Calculated properties

r2SCAN+rVV10 run on Hf2Si2O5N2 with an amorphous structure, reaction Hf-O + H2O → Hf-OH + H-O of one molecule with one Hf-O bond, at one 2.36 Å bond picked as typical, with the attacked Hf bonded to 6 O and 1 N, and the leaving O to 3 Hf at angles of 91° and 124° to the bond, before the molecule comes (remark: a learned potential made the glass) finished: net charge on the attacked Hf by Bader partitioning = 2.60 e, q_Bader(leaving O) = -1.27 e
r2SCAN+rVV10 run on HfSiO4 with an amorphous structure, reaction Hf-O + H2 → Hf-H + H-O of one molecule with one Hf-O bond, at one 1.94 Å bond picked for a low transition state and for a low product, with the attacked Hf bonded to 7 O, and the leaving O to 2 Hf at an angle of 122° to the bond, at the transition state (remark: a learned potential made the glass; other bonds change too; the attacked bond doesn't fully break) finished: net charge on the attacked Hf by Bader partitioning = 2.60 e, q_Bader(leaving O) = -1.23 e, net Bader charge on the reacting molecule's attacking H = -0.42 e, partial charge (Bader) on the transferred H = 0.44 e
r2SCAN+rVV10 run on amorphous HfO2, reaction Hf-O + NH3 → Hf-NH2 + H-O of one molecule with one Hf-O bond, at one 2.25 Å bond picked as typical, with the attacked Hf bonded to 6 O, and the leaving O to 3 Hf at angles of 106° and 140° to the bond, before the molecule comes (remark: a learned potential made the glass) finished: net charge on the attacked Hf by Bader partitioning = 2.63 e, q_Bader(leaving O) = -1.28 e
r2SCAN+rVV10 run on HfAl2O5 with an amorphous structure, reaction Hf-O + H2O → Hf-OH + H-O of one molecule with one Hf-O bond, at one 2.07 Å bond picked for a low transition state, with the attacked Hf bonded to 7 O, and the leaving O to 2 Al and 1 Hf at angles of 103° and 104° to the bond, with the molecule beside it, before it reacts (remark: a learned potential made the glass; other bonds change too) finished: net charge on the attacked Hf by Bader partitioning = 2.59 e, q_Bader(leaving O) = -1.38 e, net Bader charge on the reacting molecule's O = -1.33 e, partial charge (Bader) on the transferred H = 0.67 e